Computed values

## tetragonal La2Cu4SnGe3 (space group P-4m2, no. 115)
DFT (r2SCAN) results
distance between the nearest copper and germanium atoms: 2.41 Å
distance between the nearest copper and tin atoms: 2.59 Å
distance between the nearest lanthanum and copper atoms: 3.22 Å

## C7H5ClO2Os (space group P21/c)
r2SCAN+rVV10 results
distance between the nearest hydrogen and carbon atoms: 1.08 Å
distance between the nearest carbon and oxygen atoms: 1.15 Å
distance between the nearest osmium and carbon atoms: 1.87 Å
distance between the nearest osmium and chlorine atoms: 2.41 Å

## tetragonal Nb2FeB2 (space group P4/mbm, no. 127)
DFT (r2SCAN) results
nearest-neighbour spacing d(B–B): 1.80 Å
distance between the nearest niobium and boron atoms: 2.40 Å
distance between the nearest iron and boron atoms: 2.41 Å

## orthorhombic Ca3LaGe2 (space group Pmc2_1, no. 26)
DFT (r2SCAN) results
distance between the nearest calcium and germanium atoms: 2.96 Å
distance between the nearest lanthanum and germanium atoms: 3.15 Å

## rhombohedral InSnTe2 (space group R-3m, no. 166)
r2SCAN+rVV10 results
distance between the nearest indium and tellurium atoms: 3.12 Å
distance between the nearest tin and tellurium atoms: 3.14 Å

## Ce2Pt2Pb (space group P4/mbm)
DFT (r2SCAN) results
nearest-neighbour spacing d(Pt–Pt): 2.84 Å
distance between the nearest cerium and platinum atoms: 2.94 Å
distance between the nearest platinum and lead atoms: 3.15 Å

## orthorhombic Ca3Pd2Ag2 (space group Cmmm, no. 65)
DFT (r2SCAN) results
nearest-neighbour spacing d(Pd–Pd): 2.73 Å
distance between the nearest palladium and silver atoms: 2.75 Å
distance between the nearest calcium and palladium atoms: 2.89 Å
distance between the nearest calcium and silver atoms: 3.19 Å

## trigonal RbKZn2AsP (space group P3m1, no. 156)
r2SCAN+rVV10 results
distance between the nearest zinc and arsenic atoms: 2.39 Å
distance between the nearest zinc and phosphorus atoms: 2.39 Å
distance between the nearest potassium and zinc atoms: 3.44 Å
distance between the nearest rubidium and phosphorus atoms: 3.58 Å

## monoclinic NaCoPO4 (space group P2_1/c, no. 14)
r2SCAN+U results
distance between the nearest phosphorus and oxygen atoms: 1.53 Å
distance between the nearest cobalt and oxygen atoms: 1.95 Å
distance between the nearest sodium and oxygen atoms: 2.29 Å

## tetragonal BiPtScO6 (space group P4_2nm, no. 102)
DFT (r2SCAN) results
distance between the nearest platinum and oxygen atoms: 1.99 Å
distance between the nearest scandium and oxygen atoms: 2.08 Å
distance between the nearest bismuth and oxygen atoms: 2.12 Å

## Ag2GaAsSe4 (space group I-4)
r2SCAN+rVV10 results
distance between the nearest gallium and selenium atoms: 2.42 Å
distance between the nearest arsenic and selenium atoms: 2.60 Å
distance between the nearest silver and selenium atoms: 2.62 Å

## orthorhombic Lu2Co3Ga9 (space group Cmcm, no. 63)
DFT (r2SCAN) results
distance between the nearest cobalt and gallium atoms: 2.45 Å
distance between the nearest lutetium and gallium atoms: 2.91 Å

## Sr6CoRu2O12 (space group C2/m)
r2SCAN+U results
distance between the nearest ruthenium and oxygen atoms: 1.88 Å
distance between the nearest cobalt and oxygen atoms: 2.03 Å
distance between the nearest strontium and oxygen atoms: 2.40 Å

## tetragonal Sr2CaAg2 (space group P4/mbm, no. 127)
DFT (r2SCAN) results
nearest-neighbour spacing d(Ag–Ag): 2.91 Å
distance between the nearest calcium and silver atoms: 3.35 Å
distance between the nearest strontium and silver atoms: 3.39 Å

## monocelsian (BaAl2Si2O8)
DFT (r2SCAN) results
distance between the nearest silicon and oxygen atoms: 1.61 Å
distance between the nearest aluminum and oxygen atoms: 1.73 Å
distance between the nearest barium and oxygen atoms: 2.65 Å

## orthorhombic Ag6Au5Sb (space group Immm, no. 71)
DFT (r2SCAN) results
distance between the nearest silver and gold atoms: 2.87 Å
distance between the nearest gold and antimony atoms: 2.95 Å